formula; symmetry; case; functional; result
rock-salt lanthanum phosphide; Fm-3m, #225; -; MS2; density of states within about 0.4 eV of the Fermi energy 0.133 states/eV per atom
C3GeSi3Sn5; P31m, #157; -; PET-OMat-S (machine-learned potential); "G_H 31.14 GPa; Hill Young's modulus E_H 81.35 GPa; largest normal-mode wavenumber at the simulation cell's Brillouin-zone center 500.7 cm-1; excess enthalpy over a mechanical mixture of P3m1 Ge2SiC and P3m1 Sn2SiC 56.55 meV per atom; ν (Hill average) 0.306; H_V (empirical estimate) 4.701 GPa"
Nb3Ni2; I4/mmm, #139; using the Nb3Pd2 cell parameters; GGA-PBEsol; lowest Γ-point phonon frequency excluding acoustic modes (imaginary reported as negative) 84.07 cm-1
Nb2PdZr2; I4/mmm, #139; -; r²SCAN; "phonon-limited basal-plane resistivity at 300 K 25.57 uOhm cm; ρ_c (phonon-limited, 300 K) 40.70 uOhm cm; e-ph coupling constant 0.601; electron mean free path (EMFP) at 300 K 3.900 nm"
BeSe3Te2Zn4; Imm2, #44; uniaxial [010] strain of -1.5%; GGA-PBEsol; volume 23.2 Å³ per atom
CaSiSeO6; P312; on the lattice of CaGeSeO6; GGA-PBEsol; theoretical lowest direct bandgap 2.782 eV
AgSO4 (silver(II) sulfate); P-1, #2; (010) in-plane biaxial strain of -3%; TM; density of states within about 0.4 eV of the Fermi energy 0.323 states/eV per atom
GdVO4; P4/nbm; -1% uniaxial strain along [110]; MGGAC; largest local magnetic moment (spin contribution) 6.788 μ_B